1. a-InGaZnO (In:Ga:Zn = 1:3:6), O atom (bonded to 1 In, 1 Ga and 1 Zn at 1.85 to 2.09 Å), defect-free, quenched sample 1: LAK on r2SCAN geometries (remark: such values missed their lab check; a learned potential made the glass) C_Q (e²qQ/h) of ¹⁷O 3.95 MHz